DFT results

compound, space group, functional, result, measured
MnB4, "P21/c, #14", DFT-HSE06, modulus of elasticity in shear (isotropic) 278 GPa; isotropic Young's modulus 632 GPa; isotropic Poisson's ratio 0.136; elastic constant C11 583 GPa; elastic constant C12 81.5 GPa; elastic constant C13 109 GPa, -
rock-salt SrS, Fm-3m, "PET-OMATPES (a learned potential that was trained on r2SCAN), at its own relaxed structure and not DFT's", ΔHf -2.44 eV/atom, formation enthalpy = -452.3 kJ/mol (298 K)
tetragonal VEuO4, "I41/amd, #141", r2SCANh, average volume per atom 13.8 Å³/atom, -
alamosite (PbSiO3), -, rev-vdW-DF2, ΔHf -2.27 eV/atom, formation enthalpy = -273.83 kcal/mol (alamosite)